## clean (110) facet of W, reaction W(CO)6 → W(CO)5* + CO*, 1.13 nm² supercell, gas pressure 10 Pa
transition-state theory on r²SCAN+rVV10 results
remark: this method missed its lab check on sticking probabilities; a lower path may exist; other bonds change too; the adsorbed molecule has a nearly broken bond
Arrhenius activation energy of the reaction from the adsorbed state (250 °C): 0.11 eV
log10 of the prefactor of the reaction from the adsorbed state in s⁻¹ (250 °C): 12.1
log10 of the rate constant of the reaction from the adsorbed state in s⁻¹ (250 °C): 11.1

## clean (111) facet of Cu, reaction AcOH → OAc* + H* (by O-H scission; AcOH = acetic acid), 0.88 nm² supercell, gas pressure 10 Pa
transition-state theory on r²SCAN+rVV10 results
remark: this method missed its lab check on sticking probabilities
Arrhenius activation energy of the reaction from the adsorbed state (250 °C): 0.51 eV
log10 of the prefactor of the reaction from the adsorbed state in s⁻¹ (250 °C): 13.1
log10 of the rate constant of the reaction from the adsorbed state in s⁻¹ (250 °C): 8.1
log10 of the reverse rate constant in s⁻¹ (250 °C): 3.1
log10 of the reaction probability per collision (250 °C): -2.3

## amorphous SiO2 with 4.1 OH per nm², reaction O-H* + WF6 → O-WF5* + HF at a full inhibitor layer of acetic acid (bound by AcOH + OH* → C2H3O2* + H2O; 3.4 per nm²), less one molecule per cell,, 1.45 nm² cell, gas at 10 Pa
transition-state theory on ωB97M-V//r²SCAN+rVV10 results
remark: not checked against measurements; one patch of a glass that a learned potential made; the slab has a lower form; with estimated vibrations
Arrhenius activation energy of the reaction from the adsorbed state (400 °C): 0.80 eV
log10 of the rate constant of the reaction from the adsorbed state in s⁻¹ (400 °C): 5.9
log10 of the reverse rate constant in s⁻¹ (400 °C): 6.4
log10 of the reaction probability per collision (400 °C): -7.8

## clean (0001) facet of Ru, reaction [C2H5S]* + HfCl4 → Cl* + [C2H5S]HfCl3 at a full inhibitor layer of diethyl sulfide (bound by Et2S → C2H5S* + C2H5*; 2.5 per nm²), 1.57 nm² supercell, gas pressure 10 Pa
transition-state theory on r²SCAN+rVV10 results
remark: not checked against measurements; from a constrained structure, not a true saddle; the products lie above the transition state; with estimated vibrations
Arrhenius activation energy of the reaction from the adsorbed state (250 °C): 2.13 eV
log10 of the prefactor of the reaction from the adsorbed state in s⁻¹ (250 °C): 13.1
log10 of the rate constant of the reaction from the adsorbed state in s⁻¹ (250 °C): -7.4
log10 of the reaction probability per collision (250 °C): -9.7

## amorphous HfO2 with 6.7 OH per nm², reaction O-H* + MoOF4 → O-MoOF3* + HF, 1.19 nm² cell, gas at 10 Pa
transition-state theory on optB88-vdW//r²SCAN+rVV10 results
remark: r2SCAN+rVV10 missed its lab check on sticking probabilities; includes a rearrangement of the surface; one patch of a glass that a learned potential made; the adsorbed molecule has a nearly broken bond; the products lie above the transition state; the saddle covers only part of the step
Arrhenius activation energy of the reaction from the adsorbed state (250 °C): 0.77 eV
log10 of the rate constant of the reaction from the adsorbed state in s⁻¹ (250 °C): 5.5

## amorphous Si3N4 with 4.3 NH2 and 4.3 NH per 100 Å² of surface, reaction N-H* + Ru(EtCp)2 → N-Ru(EtCp)* + EtCpH (Ru(EtCp)2 = bis(ethylcyclopentadienyl)ruthenium) at a full inhibitor layer of 2,2,6,6-tetramethyl-3,5-heptanedione (enol) (bound by Hthd + NH2* → C11H19O2* + NH3; 1.7 per nm²), less one molecule per cell,, 1.16 nm² supercell, gas pressure 10 Pa
transition-state theory on HSE06-D3(BJ)//r²SCAN+rVV10 results
remark: not checked against measurements; crowded by its periodic images; its edge-sharing tetrahedra may be unusually reactive; one patch of a glass that a learned potential made; the reference layer relaxed to a lower form; the slab has a lower form; with estimated vibrations
Arrhenius activation energy of the reaction from the adsorbed state (250 °C): 2.58 eV
log10 of the rate constant of the reaction from the adsorbed state in s⁻¹ (250 °C): -11.9
log10 of the forward rate per site in s⁻¹, ignoring the reverse reaction (250 °C): -16.8

## amorphous Al2O3 with 7.2 OH per nm², reaction O-H* + SnCl4 → O-SnCl3* + HCl, 1.11 nm² cell, gas at 10 Pa
transition-state theory on rev-vdW-DF2//r²SCAN+rVV10 results
remark: this method missed its lab check on sticking probabilities; one patch of a glass that a learned potential made; other bonds change too; the products lie above the transition state; the slab has a lower form
Arrhenius activation energy of the reaction from the adsorbed state (250 °C): 0.47 eV
log10 of the rate constant of the reaction from the adsorbed state in s⁻¹ (250 °C): 7.0
log10 of the reaction probability per collision (250 °C): -0.8

## amorphous TiO2 with 4.1 OH per nm², reaction O-H* + Ru(tmm)(CO)3 → O-Ru(CO)3(tmm·H)* (Ru(tmm)(CO)3 = tricarbonyl(trimethylenemethane)ruthenium) at a full inhibitor layer of acetylacetone (enol) (bound by Hacac + OH* → C5H7O2* + H2O; 2.0 per nm²), less one molecule per cell,, 1.46 nm² cell, gas at 10 Pa
transition-state theory on ωB97M-V//r²SCAN+rVV10 results
remark: not checked against measurements; one patch of a glass that a learned potential made; with estimated vibrations
Arrhenius activation energy of the reaction from the adsorbed state (250 °C): 1.03 eV
log10 of the rate constant of the reaction from the adsorbed state in s⁻¹ (250 °C): 2.8
log10 of the reverse rate constant in s⁻¹ (250 °C): 5.0
log10 of the forward rate per site in s⁻¹, ignoring the reverse reaction (250 °C): -3.5

## clean (110) facet of Mo, reaction MoCl5 → MoCl4* + Cl* at a full inhibitor layer of phenol (bound by phenol → C6H5O* + ½ H2; 2.6 per nm²), 1.54 nm² supercell, gas pressure 10 Pa
transition-state theory on optB88-vdW//r²SCAN+rVV10 results
remark: not checked against measurements; each molecule is taken to wait as the bound ion; the adsorbed precursor is ionized, so this holds only at about one per cell; with estimated vibrations
Arrhenius activation energy of the reaction from the adsorbed state (400 °C): 0.78 eV
log10 of the rate constant of the reaction from the adsorbed state in s⁻¹ (400 °C): 6.2
log10 of the forward rate per site in s⁻¹, ignoring the reverse reaction (400 °C): 3.0

## pristine TiN(100), reaction [C2H2N3]* + Ru(tmm)(CO)3 → [C2H2N3]Ru(tmm)(CO)2* + CO (Ru(tmm)(CO)3 = tricarbonyl(trimethylenemethane)ruthenium) at a full inhibitor layer of 1,2,4-triazole (bound by triazole → C2H2N3* + ½ H2; 5.6 per nm²), 1.78 nm² supercell, gas pressure 10 Pa
transition-state theory on r²SCAN+rVV10 results
remark: not checked against measurements; its electronic state is in doubt; with estimated vibrations
Arrhenius activation energy of the reaction from the adsorbed state (250 °C): 1.23 eV
log10 of the prefactor of the reaction from the adsorbed state in s⁻¹ (250 °C): 11.3
log10 of the rate constant of the reaction from the adsorbed state in s⁻¹ (250 °C): -0.6
log10 of the reverse rate constant in s⁻¹ (250 °C): 7.9
log10 of the reaction probability per collision (250 °C): -12.9

## amorphous WO3, OH coverage 4.1 nm⁻² (native WOx model), reaction O-H* + MoO2Cl2 → O-MoO2Cl* + HCl at a full inhibitor layer of bis(dimethylamino)dimethylsilane (bound by SiMe2(NMe2)2 + 2 H* → SiC4H13N* + C2H7N; 2.0 per nm²), less one molecule per cell,, 1.46 nm² supercell, gas pressure 10 Pa
transition-state theory on r²SCAN+rVV10 results
remark: not checked against measurements; from a constrained structure, not a true saddle; one patch of a glass that a learned potential made; with estimated vibrations
Arrhenius activation energy of the reaction from the adsorbed state (400 °C): 0.63 eV
log10 of the prefactor of the reaction from the adsorbed state in s⁻¹ (400 °C): 13.2
log10 of the rate constant of the reaction from the adsorbed state in s⁻¹ (400 °C): 8.5
log10 of the reverse rate constant in s⁻¹ (400 °C): 10.5
log10 of the reaction probability per collision (400 °C): 0.0

## hydroxylated monoclinic ZrO2(-111), with 4.5 bridging OH per nm², reaction C4H9S* + H2O → BuSH + OH* at a full inhibitor layer of butanethiol (bound by BuSH + OH* → C4H9S* + H2O; 3.0 per nm²), 1.33 nm² cell, gas at 10 Pa
transition-state theory on r²SCAN+rVV10 results
remark: this method missed its lab check on layers' densities and losses
Arrhenius activation energy of the reaction from the adsorbed state (250 °C): 0.46 eV
log10 of the prefactor of the reaction from the adsorbed state in s⁻¹ (250 °C): 12.3
log10 of the rate constant of the reaction from the adsorbed state in s⁻¹ (250 °C): 7.9
log10 of the reverse rate constant in s⁻¹ (250 °C): 11.2
Arrhenius activation energy of desorption of the gaseous product (250 °C): 0.92 eV
log10 of the prefactor of desorption of the gaseous product in s⁻¹ (250 °C): 17.7